First-principles data

## Sn2FeTaLa [Cmmm, #65], 2 + 2 superlattice
PBEsol results
net moment: 0.4 μB/atom

## AlCoRuTa [F-43m, #216]
HSE06 results
net moment: 0.2 μB/atom

## LaCmCl6 [P-6, #174]
r²SCAN results
net moment: 0.9 μB/atom

## Al2MoCrV2Nb2 [Pm, #6], 1 + 1 superlattice
v2-sregTM results
net moment: 0.2 μB/atom